First-principles data

| compound | symmetry | case | method | remark | result |
|---|---|---|---|---|---|
| amorphous oxide with a metal composition of In:Ga:Zn = 2:3:1 | - | In atom (with a share of the trapped electrons; neighbours O at 2.10, 2.10 and 2.10 Å; nearest metal In at 2.83 Å; 2.84 Å from the defect) at interstitial H (charge -1; as a hydroxyl; nearest metals In at 2.6 Å, Ga at 2.6 Å, In at 2.7 Å, Ga at 2.8 Å and In at 2.8 Å) | HSE06 ΔSCF on r2SCAN geometries | not checked against measurements; a learned potential made the glass; metals trap two of the electrons, and in HSE06 such forms are almost never as stable as charge +1; includes a lasting rearrangement of the glass; without the cell's charged background, about 0.2 eV higher per unit of positive charge | In 3d binding energy relative to the average for indium in the defect-free film -0.43 eV |
| amorphous oxide with a metal composition of In:Ga:Zn = 5:1:6 | - | In atom (with a share of the trapped electrons; neighbours O at 2.09, 2.10 and 2.17 Å; nearest metal Zn at 2.82 Å; 4.02 Å from the defect) at interstitial H (charge -1; as a hydroxyl; nearest metals Zn at 2.2 Å, Zn at 2.4 Å, In at 2.5 Å, Zn at 2.7 Å and In at 2.7 Å) | HSE06 ΔSCF on r2SCAN geometries | not checked against measurements; a learned potential made the glass; it may ionize in a larger cell; metals trap two of the electrons, and in HSE06 such forms are almost never as stable as charge +1; without the cell's charged background, about 0.2 eV higher per unit of positive charge | In 3d binding energy relative to the average for indium in the defect-free film -0.66 eV |
| amorphous HfO2 on amorphous InGa3Zn2O8 | - | In atom (bonded to 3 O at 2.04 to 2.13 Å and 1 N at 2.31 Å; bonded to the added N; 5.9 Å into the amorphous InGa3Zn2O8 from the other interface) at an O vacancy with added N (charge +1; 6.7 Å into the amorphous InGa3Zn2O8 from the interface) in a stack | PBEsol ΔSCF on HSE06 geometries | atoms' shifts narrowly missed their lab check; one small model of the interface; includes a wider rearrangement of the stack | In 3d core-level shift with respect to the mean binding energy in the interior of a-InGa3Zn2O8 without the defect 0.24 eV; In 3d ΔBE (initial-state part, ref. mean BE inside a-InGa3Zn2O8 without the defect) 0.36 eV; final-state contribution to the In 3d core-level shift relative to the mean line inside defect-free amorphous InGa3Zn2O8 -0.12 eV |
| amorphous oxide with a metal composition of In:Ga:Zn = 2:1:3 | - | In atom (neighbours O at 2.10, 2.16, 2.19 and 2.20 Å; H at 1.80 Å; nearest metal Zn at 3.10 Å; 1.8 Å from the defect) at an O vacancy with one H 3.7 Å away (charge +1; as H on metal; the missing O was bonded to 3 In and 2 Zn; the metals nearest to the vacant site are Zn at 2.2 Å, In at 2.2 Å, In at 2.3 Å, In at 2.5 Å and Zn at 2.5 Å) | r2SCAN ΔSCF | not checked against measurements; a learned potential made the glass; without the cell's charged background, about 0.2 eV higher per unit of positive charge | In 3d binding energy relative to the average for indium in the defect-free film 0.01 eV |
| amorphous In-Ga oxide (In:Ga = 2:1) | - | In atom (with a share of the trapped electrons; neighbours O at 2.18, 2.20, 2.23 and 2.27 Å; nearest metal Ga at 2.64 Å; 2.55 Å from the defect) at interstitial H (charge -1; as a hydroxyl; nearest metals In at 2.6 Å, In at 2.8 Å, In at 2.8 Å, In at 2.8 Å and Ga at 2.8 Å) | LAK ΔSCF on r2SCAN geometries | not checked against measurements; a learned potential made the glass; metals trap two of the electrons, and in HSE06 such forms are almost never as stable as charge +1; includes a lasting rearrangement of the glass; without the cell's charged background, about 0.2 eV higher per unit of positive charge | In 3d binding energy relative to the average for indium in the defect-free film 0.11 eV |
| amorphous oxide with a metal composition of In:Ga:Zn = 5:1:3 | - | In atom (with a share of the trapped electrons; neighbours O at 2.19, 2.20 and 2.21 Å; nearest metal Zn at 2.75 Å; 4.07 Å from the defect) at interstitial H (charge -1; as a hydroxyl; nearest metals Zn at 2.6 Å, In at 2.6 Å, Ga at 2.6 Å, Zn at 2.6 Å and Ga at 2.7 Å) | LAK ΔSCF on r2SCAN geometries | not checked against measurements; a learned potential made the glass; it may ionize in a larger cell; metals trap two of the electrons, and in HSE06 such forms are almost never as stable as charge +1; includes a lasting rearrangement of the glass; without the cell's charged background, about 0.2 eV higher per unit of positive charge | In 3d binding energy relative to the average for indium in the defect-free film -0.39 eV |
| amorphous oxide with a metal composition of In:Ga:Zn = 1:2:1 | - | In atom (neighbours O at 2.05, 2.17, 2.26 and 2.31 Å; H at 1.75 Å; nearest metal Ga at 2.92 Å; 1.75 Å from the defect) at an O vacancy holding one H (charge -1; as H on metal; the missing O was bonded to 2 In and 1 Ga; nearest metals Zn at 1.6 Å, Ga at 1.7 Å, In at 2.3 Å, In at 2.5 Å and In at 3.7 Å) | r2SCAN ΔSCF | not checked against measurements; a learned potential made the glass; metals trap two of the electrons, and in HSE06 such forms are almost never as stable as charge +1; without the cell's charged background, about 0.2 eV higher per unit of positive charge | In 3d binding energy relative to the average for indium in the defect-free film -0.03 eV |
| zinc-blende InP | F-43m | Hf on In's site, charge +1, atom: In with 4 P at 2.55 to 2.60 Å, 4.2 Å from the defect | PBEsol ΔSCF on r2SCAN geometries | such values missed their lab check, which had only other elements; one k-point can split like atoms by about 0.3 eV | In 3d core-level binding energy shift from the defect-free crystal 0.27 eV |
| amorphous oxide with a metal composition of In:Ga:Zn = 4:1:1 | - | In atom (with a share of the trapped electrons; neighbours O at 2.10, 2.13 and 2.14 Å; nearest metal In at 2.74 Å; 3.69 Å from the defect) at interstitial H (charge -1; as a hydroxyl; nearest metals Zn at 2.5 Å, In at 2.5 Å, In at 2.7 Å, In at 2.8 Å and In at 3.0 Å) | r2SCAN ΔSCF | not checked against measurements; a learned potential made the glass; metals trap two of the electrons, and in HSE06 such forms are almost never as stable as charge +1; includes a lasting rearrangement of the glass; without the cell's charged background, about 0.2 eV higher per unit of positive charge | In 3d binding energy relative to the average for indium in the defect-free film -0.02 eV |
| amorphous oxide with a metal composition of In:Ga:Zn = 1:1:4 | - | In atom (with a share of the trapped electrons; neighbours O at 2.13, 2.13 and 2.18 Å; nearest metal Ga at 2.65 Å; 3.42 Å from the defect) at interstitial H (charge -1; as a hydroxyl; nearest metals Zn at 2.5 Å, Zn at 2.7 Å, Zn at 2.8 Å, Zn at 2.8 Å and Ga at 3.0 Å) | LAK ΔSCF on r2SCAN geometries | not checked against measurements; a learned potential made the glass; metals trap two of the electrons, and in HSE06 such forms are almost never as stable as charge +1; without the cell's charged background, about 0.2 eV higher per unit of positive charge | In 3d binding energy relative to the average for indium in the defect-free film 0.14 eV |
| amorphous indium zinc oxide with an atomic In:Zn ratio of 5:1 | - | In atom (neighbours O at 2.11, 2.14, 2.15, 2.23, 2.30 and 2.40 Å; nearest metal In at 3.21 Å), non-defective cell, melt-quench realization 5 | LAK ΔSCF on r2SCAN geometries | not checked against measurements; a learned potential made the glass | In 3d binding energy relative to the average for indium in the defect-free film -0.04 eV |
| In2O3 (amorphous) | - | In atom (neighbours O at 2.06, 2.10, 2.16, 2.16 and 2.31 Å; nearest metal In at 3.13 Å; 2.87 Å from the defect) at interstitial H (charge +1; as a hydroxyl; nearest metals In at 2.6 Å, In at 2.7 Å, In at 2.8 Å, In at 2.9 Å and In at 2.9 Å) | HSE06 ΔSCF on r2SCAN geometries | not checked against measurements; a learned potential made the glass; without the cell's charged background, about 0.2 eV higher per unit of positive charge | In 3d binding energy relative to the average for indium in the defect-free film 0.27 eV |